Computed values

r2SCAN run on yttrium cobalt carbide (Y3CoC4) (Immm) finished: Y 4d electron count per atom (filled states) = 2.0, occupied Y 4d band center relative to the Fermi level = -3.20 eV, Co 3d electron count per atom (filled states) = 7.6, occupied Co 3d band center relative to the Fermi level = -2.23 eV, C 2p electron count per atom (filled states) = 3.2, occupied C 2p band center relative to the Fermi level = -4.43 eV
r²SCAN+rVV10 run on cesium calcium cadmium iodide (Cs2CaCdI6) (P-3m1) finished: effective hole mass parallel to the ab plane = 1.1 m0, hole effective mass along [001] = 3.4 m0
r2SCAN run on CuHPO3·2H2O (P212121) finished: effective electron mass in the c direction = 5.4 m0, effective mass of electrons along the crystallographic a axis = 29 m0, me* along b = 43 m0
r2SCAN run on LaGdO2Te (I4mm) finished: energy offset ΔE to the next same-spin valence band = 0.04 eV